{"formula": "monoclinic AuGaS2", "sg": "Cc, monoclinic", "xc": "HSE06 hybrid DFT", "high-frequency relative permittivity": 6.38, "refractive index": 2.53, "optical birefringence": 0.168, "R (below Eg)": 0.187, "electronic polarizability [Å³ per formula unit]": 13.5}
{"formula": "orthorhombic GaInN2", "sg": "Pmc2_1, orthorhombic", "xc": "r2SCAN meta-GGA", "remark": "signs depend on the cell's orientation", "linear EO (Pockels) coefficient r13 [pm/V]": 2.07, "linear EO (Pockels) coefficient r51 [pm/V]": 1.51, "linear EO (Pockels) coefficient r33 [pm/V]": -1.27, "linear EO (Pockels) coefficient r23 [pm/V]": 0.83, "linear EO (Pockels) coefficient r42 [pm/V]": 0.60}
{"formula": "triclinic CuO7P2Zn", "sg": "P-1, triclinic", "case": "at 600 K", "xc": "r2SCAN meta-GGA", "lattice thermal conductivity (kL) [W m⁻¹ K⁻¹]": 2.5, "isotopically pure lattice thermal conductivity [W m⁻¹ K⁻¹]": 2.5, "κL at 100 nm grain size [W m⁻¹ K⁻¹]": 2.1, "lattice thermal diffusivity [mm²/s]": 0.78, "CV [MJ/(m³ K)]": 3.20, "heat-capacity-weighted phonon–phonon linewidth in per cent of frequency": 4.3}
{"formula": "Zn4TeSe3", "sg": "R3m", "case": "electrons", "xc": "HSE06+SOC", "thermopower S with 1e+18 carriers/cm³ at 300 K [uV/K]": -242, "thermopower S with 1e+19 carriers/cm³ at 300 K [uV/K]": -87, "thermopower S with 1e+20 carriers/cm³ at 300 K [uV/K]": -23}